Computed values

A C atom (bonded to 2 H, N and C; one of 4 alike) of intact adsorbed SiH2(NEt2)2 on dried non-crystalline SiO2 with strained, surface-exposed Si and free OH at an areal density of 1.4 nm⁻² (coverage 0.69 × 10¹⁴ cm⁻²) was studied in r2SCAN+rVV10 (remark: one small patch, and a learned potential made the glass; the surface is metastable, as it has a lower form; at best metastable, as a reacted form is lower), where its minimum bond distance r_min(C–H) equals 1.09 angstrom, its longest C–H bond length equals 1.10 angstrom, its C-N bond distance equals 1.47 angstrom, its d_C-C equals 1.52 angstrom and its Δz above the uppermost heavy atom of the adsorbate-free surface equals 2.3 angstrom.
Within DD-r2SCAN, Au_Al in corundum (Al2O3) (net spin moment: 1 μB for charge -1, 0 μB for charge -2) is found to have a charge-state transition level (−/2−) referenced to the VBM of 5.14 eV and a charge-state transition level (−/2−) under the CBM of 5.01 eV.
Within PBEsol ΔSCF on r2SCAN+rVV10 geometries, a surface Ir atom (bonded to O and 9 Ir, and to C of the adsorbate; 1.0 Å below the adsorbate-free surface's top heavy atom) beside the adsorbed product of the step Ru(EtCp)2 → Ru(EtCp)* + EtCp* on Ir(111) surface with a 1/4 ML (2×2) oxygen overlayer in fcc hollow sites (coverage 0.98 × 10¹⁴ cm⁻²) (remark: its lab check passed, but had no case like this; the product may have lower forms) is found to have an Ir 4f7/2 binding energy (referenced to the Fermi level, calibrated to one measured line) of 60.75 eV and an Ir 4f7/2 core-level shift with respect to the substrate line of -0.06 eV.
Within r2SCAN+rVV10, Gd_In in ordered In0.75Al0.25As (space group No. 215) (alloy with an ordered atomic arrangement) is found to have a QTAIM charge of the Gd atom with the defect in the 0 charge state of 1.70 e.
S_N-Li_Ga in wurtzite GaN (space group No. 186) (charge 0, spin 1/2, about Cs symmetry, nucleus: N with 3 Ga at 1.94 to 1.97 Å and 1 Li at 2.23 Å, with the most spin) was studied in HSE06, where its ¹⁴N isotropic hyperfine coupling constant equals 28.3 MHz, its dipolar hyperfine coupling T of ¹⁴N (A∥ = A_iso + 2T) equals 36.6 MHz, its ¹⁴N nuclear quadrupole coupling constant equals 4.36 MHz, its electric field gradient asymmetry parameter equals 0.05, its spin density integrated over the atom's Voronoi cell equals 0.784 electrons and its local s-channel spin population (PAW-sphere projection) equals 0.020 electrons.
Within RPBE//rev-vdW-DF2, CH* on Si-terminated TaSi2(10-12) precovered with 7.9 Si*/nm² (slab cell with a surface area of 1.53 nm²) (remark: the same calculation in rev-vdW-DF2 missed its lab check on clean surfaces) is found to have a formation energy relative to CH4(g) and H2(g) of 1.34 eV and a change in adsorption energy relative to the clean surface (positive = weaker binding) of 0.23 eV.
Li_Ga in ordered Ga0.875Al0.125As (space group No. 216) (ordered alloy, 24g site, 4 As neighbours at a mean 2.46 Å) was studied in HSE06, where its nearest-neighbor Li-As distance (charge state -1) equals 2.40 angstrom and its lithium displacement from the lattice site in the -1 charge state equals 0.08 angstrom.
Within PBE0-D3(BJ)//ωB97X-D3(BJ), the gas-phase protonolysis Si(CH3)3(N(CH3)2) + PH3 → CH3Si(CH3)2PH2 + HN(CH3)2 (remark: the same calculation in ωB97M-V missed its lab check on activation energies) is found to have an enthalpy barrier at 298 K with respect to the free reactants on the singlet potential energy surface of 128.5 kJ mol⁻¹.
The ligand transfer F* + NbCl5 → Cl* + NbFCl4, which hands Cl to a top Ga atom (originally bonded to 5 F) on five-coordinate site of GaF3(01-12) (2.01 nm² slab cell) was studied in ωB97M-V//r2SCAN+rVV10 (remark: r2SCAN+rVV10 missed its lab check on barriers; a lower path may exist; a more strongly bound state lies off this path; no saddle was found; the ligand ends on another atom), where its overall activation barrier including product desorption (maximum energy increase from any state to a subsequent one) equals 1.26 eV.
Within HSE06, N_O-N_O in InGaZnO4 (space group No. 10) (Ga/Zn row-ordered model, q = +2, S = 1, O sites with 2 Ga + 2 Zn at 1.99 Å mean and 3 In + 1 Zn at 2.12 Å mean, ≈C1 symmetry) (remark: the ground state is unsure) is found to have a spin population summed over all Ga atoms of 0.06 electrons, a spin population summed over all In atoms of 0.04 electrons, a spin population summed over all N atoms of 1.65 electrons, a spin population summed over all O atoms of 0.15 electrons and a spin population summed over all Zn atoms of 0.09 electrons.
Pca2₁ ZrO2 with Ba on 3.12% and Ta on 6.25% of the cation sites (zero external stress, single Zr29Ta2BaO64 SQS cell, concerted ferroelectric switching via tetragonal geometry) was studied in PBEsol (remark: the same calculation in r2SCAN+rVV10 missed its lab check; real films switch at far lower fields), where its homogeneous-switching coercive field from the path's steepest slope, forward equals 11.9 MV/cm and its intrinsic switching field from the maximum slope of the energy path, backward equals 10.8 MV/cm.
Ir_Ti in rutile TiO2 (space group No. 136) (charge +2, spin 3/2, about D2h symmetry, nucleus: Ir with 6 O at 1.89 to 1.94 Å, part of the defect and with the most spin) was studied in r2SCAN on HSE06 geometries (remark: transition-metal guests' couplings missed their lab check; the orbital term is left out, and may be large; the isotropic part lacks core polarization; in a test radical the isotropic part was over 25% off the all-electron value), where its anisotropic ¹⁹³Ir hyperfine constant b (A∥ = a + 2b) equals -0.81 MHz.
Within RPBE, Sb at the coincidence-site interface joining Mo(001) to TiN(001) (Γ = 1/0.79 atoms/nm², 8:9 interface supercell, twisted by 45°, TiN lattice strained -0.7% and -0.7%) (remark: the same calculation in r2SCAN missed its lab check; an idealized interface, with no sites tried inside the TiN) is found to have a Rice-Wang change in work of separation per solute atom, solute on the TiN fracture surface (negative if embrittling) of 0.96 eV.
The removal of one surface atom as AlF3(g) on F-covered AlN(0001) having three F atoms for each four uppermost Al, at an adsorbed HF coverage of 2.0 nm⁻² (1.00 nm² slab cell) was studied in RPBE//r2SCAN+rVV10 (remark: not checked against measurements; a rebuilt layer, which a real surface needn't reach; an upper bound; the polar slab has an unscreened field), where its removal energy at the easiest site found, with any ligands taken from the surface equals 3.55 eV.
Within rev-vdW-DF2, the band of the torsion of OH bonded to Ge (the higher in wavenumber of 2 such; one mode per cell) at the reacting site after the step O-H* + SiMe3(NMe2) → O-SiMe3* + HNMe2 on Ge(100)-(2×1) with 0.5 ML OH and 0.5 ML H (one of each on every dimer, OH all on one side of the row) (1.3 nm² per periodic cell) (remark: not checked against measurements; the product may have lower forms) is found to have an infrared band strength per cell for out-of-plane polarisation of 1.1 km/mol.
An I atom (bonded to Ga of the surface) of reacted SiH2I2 (split into SiH2 (on O) and 2 × I (on Ga)) on pristine β-Ga2O3(010) (coverage 0.73 × 10¹⁴ cm⁻²) was studied in r2SCAN+rVV10 (remark: the surface is metastable, as it has a lower form; other products may be lower), where its adsorbate–surface I–Ga bond length equals 2.54 angstrom and its Δz above the uppermost heavy atom of the adsorbate-free surface equals 2.6 angstrom.
The ligand transfer F* + Ga(NMe2)3 → NMe2* + GaF(NMe2)2, which hands NMe2 to a top Al atom (originally bonded to 6 F) on 6-coordinate surface site on α-AlF3(01-12) (1.92 nm² slab cell) was studied in rev-vdW-DF2//r2SCAN+rVV10 (remark: not checked against measurements), where its E_ads before reaction (negative = bound) equals -2.86 eV, its reaction energy from the separated reactants to the separated products equals 0.53 eV, its ΔE from separated reactants to adsorbed products, prior to desorption equals -1.86 eV, its ΔE_des of the gaseous product equals 2.39 eV and its energy change of reaction at infinite separation of reactants and products, using the lowest-energy form of the surface found equals 0.41 eV.
Within HSE06, La_Hf-C_O in polar orthorhombic HfO2 (space group No. 29) (charge 0, spin 1/2, on the O site with 4 Hf at a mean 2.18 Å, about C1 symmetry, nucleus: Hf with 7 O at 1.99 to 2.61 Å and 1 C at 2.14 Å, 2.14 Å from the atom with the most spin) (remark: the electron may be partly the host's own; the isotropic part lacks core polarization) is found to have a ¹⁷⁷Hf HFC principal value Aii (lowest in magnitude) of -15.4 MHz, a ¹⁷⁷Hf HFC principal value Aii (second largest in magnitude) of -17.8 MHz and a hafnium-177 hyperfine interaction tensor eigenvalue farthest from zero of -19.0 MHz.
Within r2SCAN, one impact of a neutral 25 eV Ne atom on reconstructed adsorbate-free β-Si3N4(0001) (incident along the normal, aimed at a point 0.1 Å from the highest Si atom, on a line that passes 0.10 Å from Si 0.6 Å below the top and 1.66 Å from N at the top, slab at 0 K, at the moment of the greatest force on the projectile) (remark: not checked against measurements; one trajectory, not a mean) is found to have a potential energy relative to the slab at rest and the projectile at infinity of 16.62 eV.
Within HSE06 + transition-state theory with r2SCAN prefactors, V_O in amorphous In-Zn-O (In:Zn = 1:2 at. ratio) (simulation cell of 156 atoms, sample ID 1) (remark: a learned potential made the glass; not checked against measurements) is found to have a log10 of the defect diffusion coefficient in cm²/s for charge state +2 at 100 °C of -18.9, a log10 of the defect diffusion coefficient in cm²/s for charge state +2 at 200 °C of -15.2 and a log10 of the defect diffusion coefficient in cm²/s for charge state +2 at 300 °C of -12.8.
the gas-phase abstraction Sn(CH3)4 + CH3 → Sn(CH2)(CH3)3 + CH4 was studied in transition-state theory with Eckart tunneling on PBE0-D3(BJ)//ωB97X-D3(BJ), where its log₁₀ of the rate coefficient in cm³ molecule⁻¹ s⁻¹ at 100 °C in the high-pressure limit equals -16.4, its log₁₀ of the rate coefficient in cm³ molecule⁻¹ s⁻¹ at 200 °C in the high-pressure limit equals -15.5, its log₁₀ of the rate coefficient in cm³ molecule⁻¹ s⁻¹ at 300 °C in the high-pressure limit equals -14.9 and its log₁₀ of the rate coefficient in cm³ molecule⁻¹ s⁻¹ at 400 °C in the high-pressure limit equals -14.4.
Within HSE06 on r2SCAN geometries, a Zn atom (bonded to 4 O; 2.93 Å from the defect) at interstitial H (charge -1; as a hydroxyl; nearest metals Zn at 2.3 Å, Zn at 2.4 Å, Zn at 2.5 Å, Ga at 2.5 Å and Zn at 2.7 Å) in a-Ga-Zn-O (cation ratio Ga:Zn = 1:5) (remark: such values missed their lab check; a learned potential made the glass; metals trap two of the electrons, and in HSE06 such forms are almost never as stable as charge +1; includes a lasting rearrangement of the glass) is found to have a ⁶⁷Zn quadrupole coupling C_Q (eQV_zz/h) of 21.8 MHz.
Within DD-PBE0 on HSE06 geometries, V_Ga-As_Ga in zinc-blende GaAs (charge 0, spin 1/2, about C1 symmetry, nucleus: As with 3 Ga at 2.43 to 2.46 Å, with the most spin) (remark: probably depends on the cell's size; rough, as it's sensitive to the k-mesh) is found to have a ⁷⁵As nuclear quadrupole coupling constant of 54.1 MHz.
Within PBEsol, cation-anion co-doped ZrO2 (Y on 3.12% of metal sites, H on 1.56% of anion sites) in the antipolar orthorhombic Pbca phase (fully relaxed Zr31YO63H supercell, one special quasi-random structure) (remark: not checked against measurements) is found to have a computed energy gap (counting any defect levels) of 3.76 eV.